Computed values

Within r2SCAN, Cl2LiO4Sb3 (110) (Amm2, no. 38) (d_slab = 5.6 Å) (remark: doubtful: the cell's symmetry or starting geometry may have kept it from a lower structure) is found to have a conduction band minimum below the vacuum level of 2.90 eV.

The Co_Pd defect in pyrite-type N2Pd (1 in every 16 substituted) was studied in r2SCAN, where its a-axis length equals 4.952 angstrom, its average bond length at the dopant site (6 nearest neighbors) equals 2.046 angstrom and its relative change in mean atomic volume equals -3.835 %.

The (100) surface of CaAg2SiSe4 (I222) (7.0 Å film) was studied in HSE06 (remark: doubtful: the cells may differ in a second way, such as a distortion that only some of them made, so their differences needn't come from the stated change), where its calculated minimum vertical band gap equals 1.924 eV.

NbPtSi (001) (Pnma, no. 62) (d_slab = 14.7 Å) was studied in r2SCAN, where its electronic DOS in a window of about ±0.2 eV centered on the Fermi energy equals 0.627 states/eV per atom.

Within r2SCAN, the neutral V_Ga defect (site 2 of 2) in Ga2In2STe5 (Cm, no. 8) (30 atoms per supercell) is found to have a mean outward displacement of first-shell atoms from the defect site of -0.006 angstrom and a max. displacement of host atoms of 0.979 angstrom.

Within r2SCAN, B2Co3Ni (Fmm2, no. 42) is found to have a volume of 8.6 Å^3/atom.

The (10-11) surface of Co2Sb3 (R-3c) (10.5 Å film) was studied in r2SCAN, where its calculated bandgap energy equals 0.00 eV.

Be6NiZn (11-20) (R-3m, no. 166) (d_slab = 5.5 Å) was studied in PET-OMat-S (machine-learned potential), where its surface formation energy equals 1.54 J m-2.

Within HSEsol, Al2Au6Cu (001) (Fmmm, no. 69) (d_slab = 12.4 Å) (remark: doubtful: it includes the strain energy of another functional's geometry) is found to have a surface formation energy of 1.24 J m-2.

Within SevenNet-0 (machine-learned potential), Sc3PdCu2Zn3 (P-62m) is found to have a volume of 16.8 Å^3/atom.

Within HSE06, Cu2GaPtSc4 (10-10) (R-3m, no. 166) (d_slab = 4.0 Å) is found to have a calculated bandgap energy of 0.00 eV.

Ge3PdPt5 (Amm2, no. 38) was studied in r2SCAN, where its mean interatomic distance between palladium and its 10 nearest neighbouring atoms equals 2.813 angstrom.